DFT results

ReSeO6 [P6/mmm], at 4.5 GPa by DFT-PBE -> calculated Eg 0.0 eV